Computed values

PET-OMAD-S (machine-learned potential) gives LiIn3As2Se2 in #115 a Voigt–Reuss–Hill shear modulus of 18.28 GPa, a Young's modulus E in the Hill approximation of 47.64 GPa, a single-crystal elastic constant C11 of 78.06 GPa, a single-crystal elastic constant C12 of 19.58 GPa, a single-crystal elastic constant C13 of 30.86 GPa and a single-crystal elastic constant C33 of 48.58 GPa.
PET-MAD-S 1.6 (machine-learned potential) predicts that TaVC2 in #186 (remark: doubtful: the cell is unstable against strain in DFT) has a Voigt–Reuss–Hill shear modulus of 49.41 GPa, a Young's modulus E in the Hill approximation of 137.6 GPa, a single-crystal elastic constant C11 of 307.1 GPa, a single-crystal elastic constant C12 of 284.9 GPa, a single-crystal elastic constant C13 of 92.49 GPa and a single-crystal elastic constant C33 of 382.9 GPa.